First-principles data

Formula, Symmetry, Theory, Magnetic moment [μB/atom]
Y5As2Se, Pnma, r2SCAN+rVV10, 0.00
Pt2AgIn intermetallic, P4/mmm, DFT (r2SCAN), 0.00
Sr5Sb2O2, Ima2, r2SCAN+rVV10, 0.00
Sb3O4F, P2/c, r2SCAN+rVV10, 0.00